DFT results

compound & space group & case & functional & remark & E − E(Cm order, 54% unlike pairs) [meV per atom] \\
\hline
monoclinic ordered InP$_{0.375}$Sb$_{0.625}$ & Cm & Cm order with 29% unlike pairs & vdW-DF-C09 & doubtful: it includes the strain energy of another functional's geometry & 7.896 \\